DFT results

Calculations on an In atom (neighbours O at 2.11, 2.16, 2.17, 2.19 and 2.30 Å; nearest metal Zn at 3.09 Å) in amorphous-phase InGaZnO$_{4}$ (melt-quench model no. 7, without defects) with r²SCAN ΔSCF (remark: not checked against measurements; a learned potential made the glass) yield an E$_{B}$(In 3d) − ⟨E$_{B}$(In 3d, defect-free film)⟩ of 0.58 eV.